Calculated properties

We ran DD-r2SCAN on interstitial F next to interstitial H in InGaZnO4 (space group P2/m) (with its cations ordered, net spin 1 μB at charge +1 and 0 μB at charge 0) (remark: the same atoms are lower as another defect; such values missed their lab check) and found that its emission FWHM at 0 K for electron capture in charge state +1 is 0.56 eV.